DFT results

With PBE0-D3(BJ)//ωB97X-D3(BJ), we obtain for dissociative electron capture by gaseous CClI3 to give CClI2⁻ and atomic iodine (remark: not checked against measurements) a thermodynamic threshold (T = 0 K) of -0.68 eV. With r²SCAN-D4//ωB97X-D3(BJ), we obtain for the gas-phase electron-impact dissociative ionization e + RuI(CO)4 → Ru(CO)4⁺ + I + 2e (remark: not checked against measurements) a thermodynamic threshold (T = 0 K) of 9.70 eV. Calculations on the gas-phase ion-pair formation e⁻ + SiMe(NCO) → Si(NCO)⁺ + CH3⁻ + e⁻ with CCSD(T)//ωB97X-D3(BJ) (remark: not checked against measurements) yield a thermodynamic threshold (T = 0 K) of 9.97 eV. Calculations on the gas-phase dissociative ionization e⁻ + MoCl4(PMe3) → MoCl4 + PMe3⁺ + 2 e⁻ with PBE0-D3(BJ)//ωB97X-D3(BJ) (remark: not checked against measurements) yield a thermodynamic threshold (T = 0 K) of 9.10 eV. With CCSD(T)//ωB97X-D3(BJ), we obtain for the ionizing electron–Mo(CO)2(NO) collision in the gas phase that yields the Mo(CO)2 cation, a neutral NO fragment and 2 free electrons (remark: not checked against measurements; a large triples correction; spin-contaminated) a thermodynamic threshold (T = 0 K) of 9.66 eV. Calculations on the gas-phase dissociative electron attachment e⁻ + TeBr2 → TeBr + Br⁻ with r²SCAN-D4//ωB97X-D3(BJ) (remark: not checked against measurements) yield a thermodynamic threshold (T = 0 K) of -1.23 eV. With B2GP-PLYP-D3(BJ)//ωB97X-D3(BJ), we obtain for F⁺ fragment ion production via e⁻ + MoSF4 → MoSF3 + F⁺ + 2e⁻ in the gas phase (remark: not checked against measurements) a thermodynamic threshold (T = 0 K) of 21.96 eV. With ωB97M-V//ωB97X-D3(BJ), we obtain for the gas-phase ion-pair formation e⁻ + TaHF3 → TaF3⁺ + H⁻ + e⁻ (remark: not checked against measurements) a thermodynamic threshold (T = 0 K) of 10.09 eV. Calculations on the gas-phase ion-pair formation e⁻ + SiHEt3 → SiEt3⁺ + H⁻ + e⁻ with PBE0-D3(BJ)//ωB97X-D3(BJ) (remark: not checked against measurements) yield a thermodynamic threshold (T = 0 K) of 9.21 eV. Calculations on the gas-phase dissociative ionization e⁻ + Ru(allyl)2(CO) → Ru(allyl)(CO) + allyl⁺ + 2 e⁻ with r²SCAN-D4//ωB97X-D3(BJ) (remark: not checked against measurements) yield a thermodynamic threshold (T = 0 K) of 11.14 eV. Calculations on dissociative electron capture by VI to give V + I⁻ in the gas phase with B2GP-PLYP-D3(BJ)//ωB97X-D3(BJ) (remark: not checked against measurements; a ground state's spin is unsure) yield a thermodynamic threshold (T = 0 K) of 0.00 eV. With r²SCAN-D4//ωB97X-D3(BJ), we obtain for cleavage of the SnH–vinyl bond upon electron attachment to the isolated molecule to give the SnH⁻ anion and C2H3 (remark: not checked against measurements) a thermodynamic threshold (T = 0 K) of 1.21 eV. With PBE0-D3(BJ)//ωB97X-D3(BJ), we obtain for the gas-phase ion-pair formation e⁻ + SnH2Ph → SnHPh⁺ + H⁻ + e⁻ (remark: not checked against measurements) a thermodynamic threshold (T = 0 K) of 9.05 eV. Calculations on the gas-phase dissociative ionization e⁻ + VOCl2 → VOCl⁺ + Cl + 2 e⁻ with PBE0-D3(BJ)//ωB97X-D3(BJ) (remark: not checked against measurements) yield a thermodynamic threshold (T = 0 K) of 12.85 eV. With CCSD(T)//ωB97X-D3(BJ), we obtain for the gas-phase dissociative ionization e⁻ + IrBr(CO) → Ir(CO)⁺ + Br + 2 e⁻ (remark: not checked against measurements) a thermodynamic threshold (T = 0 K) of 11.44 eV. With B2GP-PLYP-D3(BJ)//ωB97X-D3(BJ), we obtain for the gas-phase ion-pair formation e⁻ + B(vinyl)2 → B(vinyl)⁺ + C2H3⁻ + e⁻ (remark: not checked against measurements; spin-contaminated) a thermodynamic threshold (T = 0 K) of 11.82 eV. Calculations on the gas-phase dissociative electron attachment e⁻ + TaH2 → TaH⁻ + H with PBE0-D3(BJ)//ωB97X-D3(BJ) (remark: not checked against measurements; a ground state's spin is unsure) yield a thermodynamic threshold (T = 0 K) of 2.07 eV. Calculations on the gas-phase dissociative electron attachment e⁻ + Ru(allyl)(CO)2 → Ru(allyl)(CO)⁻ + CO with PBE0-D3(BJ)//ωB97X-D3(BJ) (remark: not checked against measurements; a ground state's spin is unsure) yield a thermodynamic threshold (T = 0 K) of 1.24 eV. With r²SCAN-D4//ωB97X-D3(BJ), we obtain for dissociative electron capture by gaseous IrFCl2 to give IrCl2⁻ and atomic fluorine (remark: not checked against measurements) a thermodynamic threshold (T = 0 K) of 0.58 eV. Calculations on the gas-phase dissociative electron attachment e⁻ + Ge(allyl)Cl3 → GeCl3 + allyl⁻ with ωB97M-V//ωB97X-D3(BJ) (remark: not checked against measurements) yield a thermodynamic threshold (T = 0 K) of 2.18 eV. Calculations on the gas-phase dissociative ionization e⁻ + Mo(CO)(PMe3) → Mo(CO) + PMe3⁺ + 2 e⁻ with PBE0-D3(BJ)//ωB97X-D3(BJ) (remark: not checked against measurements) yield a thermodynamic threshold (T = 0 K) of 9.25 eV. With PBE0-D3(BJ)//ωB97X-D3(BJ), we obtain for the polar dissociation of an isolated RuH(PF3)3 molecule to RuH(PF3)2⁺ and PF3⁻ by electron impact (remark: not checked against measurements) a thermodynamic threshold (T = 0 K) of 9.09 eV. Calculations on the gas-phase dissociative electron attachment e⁻ + GeH2(NH2) → GeH(NH2) + H⁻ with ωB97M-V//ωB97X-D3(BJ) (remark: not checked against measurements) yield a thermodynamic threshold (T = 0 K) of 0.88 eV. With B2GP-PLYP-D3(BJ)//ωB97X-D3(BJ), we obtain for dissociative electron capture by gaseous MoI4 to give MoI3⁻ and atomic iodine (remark: not checked against measurements) a thermodynamic threshold (T = 0 K) of -0.15 eV. Calculations on the gas-phase dissociative electron attachment e⁻ + Ga(O)H → GaH + O⁻ with ωB97M-V//ωB97X-D3(BJ) (remark: not checked against measurements) yield a thermodynamic threshold (T = 0 K) of 2.69 eV. With CCSD(T)//ωB97X-D3(BJ), we obtain for Cl⁺ fragment ion production via e⁻ + SnCl2Br2 → SnClBr2 + Cl⁺ + 2e⁻ in the gas phase (remark: not checked against measurements) a thermodynamic threshold (T = 0 K) of 16.43 eV. Calculations on the electron-impact fragmentation of SiCl3Br gas into the cation SiCl3⁺ and the atomic anion Br⁻ with CCSD(T)//ωB97X-D3(BJ) (remark: not checked against measurements) yield a thermodynamic threshold (T = 0 K) of 8.48 eV. With PBE0-D3(BJ)//ωB97X-D3(BJ), we obtain for the gas-phase ion-pair formation e⁻ + BH3(NHMe2) → BH2(NHMe2)⁺ + H⁻ + e⁻ (remark: not checked against measurements) a thermodynamic threshold (T = 0 K) of 8.95 eV. With B2GP-PLYP-D3(BJ)//ωB97X-D3(BJ), we obtain for the electron-impact fragmentation of InH2Cl gas into the cation InHCl⁺ and the atomic anion H⁻ (remark: not checked against measurements) a thermodynamic threshold (T = 0 K) of 9.69 eV. Calculations on the gas-phase dissociative electron attachment e⁻ + InMe2(OCH2CF3) → InMe2⁻ + OCH2CF3 with ωB97M-V//ωB97X-D3(BJ) (remark: not checked against measurements) yield a thermodynamic threshold (T = 0 K) of 2.49 eV. Calculations on the gas-phase dissociative ionization e⁻ + BH2(iPr) → BH2 + iPr⁺ + 2 e⁻ with CCSD(T)//ωB97X-D3(BJ) (remark: not checked against measurements) yield a thermodynamic threshold (T = 0 K) of 11.59 eV. Calculations on dissociative electron capture by gaseous Si2HCl5 to give Si(SiCl3)Cl2⁻ and atomic hydrogen (parent molecule: pentachlorodisilane) with r²SCAN-D4//ωB97X-D3(BJ) (remark: not checked against measurements) yield a thermodynamic threshold (T = 0 K) of 0.62 eV.